C dangling bond (backed by three Si, a C adatom over a second-layer C) near the interface of nitrided SiO2 on the polar faces of 4H-SiC, 0.5 Å into the amorphous SiO2 from interface 1, the Si face, (0001), of 4H-SiC against nitrided SiO2, total charge +1, reaction: C-H + H in a bond of the channel → bare C + H2 by r2SCAN (remark: one path at one site in one model; the bonds that change differ from those named; an end point may not be fully relaxed; the same calculation in HSE06 missed its lab check) => energy of the initial state relative to the neutral dangling bond alone, H2 in the gas and a hole at the valence edge of 4H-SiC -1.90 eV